First-principles data

At the r²SCAN level, Ni2IrZn8 (space group Cmmm) shows a wavelength of the reflectance dip of 400 nm and a R_min at the reflectivity dip of 43 %.

At the r²SCAN level, Sr2Au4ZnSi3 (space group P-4m2) shows a G-modulus of 35.7 GPa, an E of 95.0 GPa, a negative ratio of transverse to axial strain of 0.33, a density ρ of 9.19 g/cc, a K of 91.9 GPa and a universal anisotropy index A^U of 0.50.

At the r²SCAN level, TaV4Mn5 (space group P4/mmm) shows a 5d orbital population per Ta atom (occupied states) of 4.2, an occupied Ta 5d band centre relative to E_F of -2.15 eV, a 3d orbital population per V atom (occupied states) of 3.9, an occupied V 3d band centre relative to E_F of -1.94 eV, a 3d orbital population per Mn atom (occupied states) of 5.8 and an occupied Mn 3d band centre relative to E_F of -2.43 eV.

According to r²SCAN, NaLiAlF5 (space group C2/c) has a mean atomic volume of 11.3 A^3/atom.